Calculated properties

Q: What does hybrid DFT (HSE06) give for Pd2PtSe6 [R-3] (remark: doubtful: it includes the strain energy of another functional's geometry)?
A: The energy of mixing from PdSe2 and PtSe2 in the P-3m1 structure is 7.680 meV/atom.